Crystal	Space group	Case	Functional	Remark	Result
InGa2As3	P3m1	neutral Ga-site vacancy (site 1 of 4), 36-atom simulation cell	PBE	doubtful: the moment doesn't fit the electron count, so bands are partly filled on this k-mesh	net spin magnetisation per cell 0.772 μB; largest atomic spin magnetic moment 0.117 μB
Al	Fm-3m	(001) surface, 10.0 Å film	PBEsol	-	mean nearest-neighbour distance 2.838 angstrom; height difference between the highest and lowest nuclei in the film 8.204 angstrom; minimum interatomic distance 2.838 angstrom
rock salt SrO	-	neutral Sr-site vacancy, 32-atom simulation cell, Sr-rich chemical potentials	r²SCAN	-	E_f 8.19 eV
Mg3PdCu8	P-4m2	neutral Cu-site vacancy (6-fold site), pure-element reservoirs, 24-atom supercell	PET-OMat-S (machine-learned potential)	-	E_f 0.93 eV
wurtzite BN (11-20)	-	8.9 Å thick film	PBE	-	VBM depth below vacuum 6.64 eV
GaAl2PAs2	P3m1	(11-20) surface, 4.0 Å film	PBEsol	-	electron affinity χ 3.79 eV
Sc5AlN6	C2/m	(100) surface, 20.1 Å film	PBE	-	specific surface energy 1.05 J m-2
GePbSi2C3Sn	Cm	-	PBEsol	-	mass density 6.472 g cm⁻³; mean nearest-neighbour distance 2.061 angstrom; unit-cell parameter a 6.867 angstrom; lattice parameter b 7.222 angstrom; c 6.101 angstrom; lattice angle β of the conventional cell 123.7 deg
PbSi5	P3m1	-	r²SCAN	-	density of states within about 0.4 eV of the Fermi energy 0.123 states/eV per atom
NiB (100)	Cmcm	7.2 Å thick film	PBE	-	work function Φ 5.03 eV
Zr2TiSnN4Cl4	Fmm2	Sb on the Zr site, 1 of 6 replaced	r2SCAN+D3(BJ)	-	net spin magnetisation per cell 1 μB; largest atomic spin magnetic moment 0.109 μB
NiAs-type PtBi	-	-	PBEsol	-	density of states within about 0.4 eV of the Fermi energy 0.469 states/eV per atom
Sn2Si3C5	R3m	neutral Si vacancy (site 3 of 3), 30-atom cell, from the pure elements	PBE	doubtful: it includes the strain energy of another functional's geometry	E_f 6.70 eV
fcc Ir	Fm-3m	(110) surface, 8.2 Å film	revPBE	doubtful: it includes the strain energy of another functional's geometry	specific surface energy 2.65 J m-2
Hf4ZrTiN4	Pm	-	PET-MAD-S 1.6 (machine-learned potential)	-	Hill-averaged shear modulus GH 98.89 GPa; E_Hill 250.2 GPa; highest Γ-point phonon frequency of the simulation cell 538.6 cm-1; energy of mixing ΔE_mix (reference states: Hf2ZrN2 and Hf2TiN2, both in space group P2/m) 10.30 meV/atom; polycrystalline Poisson's ratio ν (Hill average) 0.265; longitudinal wave speed cL in a polycrystal 5.279 km s⁻¹
Sn2PtS2Se4	Cm	isolated sheet, 2L	rev-vdW-DF2	-	theoretical lowest direct band-gap energy E_dir 0.927 eV